Simulation summary

HSE06 on r2SCAN+rVV10 geometries gives monoclinic (P21/c) Hf0.5Zr0.5O2 with Al on 12.5% of the cation sites and W on 6.25% of the cation sites (stress-free, one quasi-random Hf13Zr13Al4W2O64 cell) (remark: not checked against measurements) a HOMO energy relative to the polar Pca2_1 phase, anion-aligned of 0.05 eV and a CBO with respect to the polar Pca21 phase, aligned at the anions of 0.26 eV.

HSE06 on r2SCAN+rVV10 geometries gives HfO2 in the monoclinic P21/c phase with cation-site fractions of 6.25% Al and 6.25% Gd and a compensating O-site vacancy fraction of 3.12% (no applied stress, one SQS realization with cell contents Hf28Al2Gd2O62) (remark: not checked against measurements; the polar phase is strongly distorted; 4f levels left out) a HOMO energy relative to the polar Pca2_1 phase, anion-aligned of -0.01 eV and a CBO with respect to the polar Pca21 phase, aligned at the anions of -0.41 eV.

HSE06 on r2SCAN+rVV10 geometries predicts that antipolar o-HfO2 (Pbca) with 12.5% of cation sites occupied by Y and 6.25% by Mo (no applied stress, one SQS realization with cell contents Hf26Y4Mo2O64) (remark: not checked against measurements) has a HOMO energy relative to the polar Pca2_1 phase, anion-aligned of -0.07 eV and a CBO with respect to the polar Pca21 phase, aligned at the anions of -0.07 eV.

HSE06 on r2SCAN+rVV10 geometries predicts that m-phase ZrO2 (P21/c) containing strontium at 3.12% and niobium at 6.25% of all cations (no applied stress, one SQS realization with cell contents Zr29Nb2SrO64) (remark: not checked against measurements) has a HOMO energy relative to the polar Pca2_1 phase, anion-aligned of -0.03 eV and a CBO with respect to the polar Pca21 phase, aligned at the anions of -0.02 eV.